At the r2SCAN shifted to the HSE06 gap level, LaCu$_{2}$CmO$_{4}$ (P$\bar{3}$m1) shows a direct absorption onset at α = 1 μm⁻¹ of 3.88 eV, a calculated absorption onset energy minus bandgap of 0.08 eV, a direct absorption onset at α = 10 μm⁻¹ of 4.20 eV, a direct absorption coefficient at 589 nm of 0.00 per μm and a photovoltaic efficiency limit of a 0.5 μm film from direct optical transitions of 0.1 %.